Calculated properties

Task: estimate the MACE-MPA-0 (machine-learned potential) result for ScGaLu₂Se₆ in P-6m2, No. 187.
Answer: formation energy per atom -1.35 eV/atom

Q: What does HSE06@PBE give for KNO3 in R3m?
A: The calculated energy gap is 5.08 eV.

Q: What does HSEsol give for tetragonal ZnFeO$_{2}$ in No. 123?
A: The calculated energy gap is 0.00 eV.

Task: estimate the PBEsol result for HfWO5 in I4mm (remark: doubtful: it includes the strain energy of another functional's geometry).
Answer: formation energy per atom -2.63 eV/atom